Formula, Symmetry, System, Method, Remark, Result, experimental value
TaMo2RuGe8, "Pm, no. 6", "neutral Va(Ge) defect (site 6 of 8), 24-atom host supercell", HISS, -, density of states within about 0.4 eV of the Fermi level 0.273 states/eV per atom, -
Pt3CuAl2, "P4/mmm, no. 123", "(110)-oriented surface, slab thickness = 4.0 Å", r2SCAN, -, work function 4.8 eV, -
rhombohedral Zn2GeO4, -, "neutral Va(O) defect (site 2 of 4), 42-atom host supercell", HSE06, -, computed widest gap near the Fermi level 3.359 eV; computed gap between filled and empty levels 3.359 eV, undoped Zn2GeO4 (R-3): band gap 4.9 eV (300 K)
La2Pt2GaGe5, "Amm2, no. 38", -, MS0, -, density of states within about 0.4 eV of the Fermi level 0.310 states/eV per atom, -
NbMnRh6, P4/mmm, "neutral Mn vacancy, 32-atom cell", PBEsol+DMFT, -, largest lasting moment of a d shell in the paramagnet 3.730 μB; largest instantaneous moment of a d shell 3.881 μB, -
Hf3Ti2In, "Cmmm, no. 65", -, SOGGA, doubtful: it includes the strain energy of another functional's geometry, formation energy -0.1 eV per atom, -
Cs2CeI5Br, "Cm, no. 8", -, PBEsol, -, energy of mixing from Cs2CeBr6 and Cs2CeI6 in the P-3m1 structure 2.332 meV/atom, -
BaHf4S8, "R-3m, no. 166", -, MS-PBEl, -, density of states within about 0.4 eV of the Fermi level 0.334 states/eV per atom, -
β-Co, -, "(111)-oriented surface, slab thickness = 6.0 Å", PBEsol+SOC, -, surface energy 2.5 J/m², "Co (Fm-3m): mean surface energy 2.282 J/m² (high temperature, near melting point)"
BaLaTe2, "R3m, no. 160", "neutral Ba(i) defect, 28-atom host supercell", rMS-RPBEl, -, density of states within about 0.4 eV of the Fermi level 0.554 states/eV per atom, -
Zr5Sb3Se, "P63/mcm, no. 193", "S(Se) defect, site fraction 1/4", r2SCAN, -, substitution energy -1.0 eV, -
NbRu3, -, "(0001) film, around 9 angstroms thick, outermost ruthenium swapped out for copper", HSE06, -, density of states within about 0.2 eV of the Fermi level 0.569 states/eV per atom, -
MgB7, "Imma, no. 74", "Ga(B) defect (site 5 of 5), site fraction 1/56", PBEsol, doubtful: it relaxed to a cell whose proportions differ from the given one's by over 8%, substitution energy 2.9 eV, -
Sn2Ge3, "Cm, no. 8", "Pb(Sn) defect (next to 3 Ge and 1 Sn), site fraction 1/12", PBEsol, -, density of states within about 0.4 eV of the Fermi level 0.111 states/eV per atom, -
Pt2GeSi2, "P21/m, no. 11", "(010)-oriented surface, slab thickness = 3.6 Å", r2SCAN, doubtful: it includes the strain energy of another functional's geometry, surface energy 1.1 J/m², -
ScPt2Zn, "P63/mmc, no. 194", "neutral Sc(i) defect, 32-atom host supercell", HSE06, -, density of states within about 0.4 eV of the Fermi level 0.312 states/eV per atom, -